When SnSiGe2O8 [P-1] is calculated with r2SCAN meta-GGA (remark: doubtful: it includes the strain energy of another functional's geometry), the enthalpy of mixing ΔH_mix from the P21/c end members SnGeO4 and SiGeO4 is -15.30 meV atom⁻¹.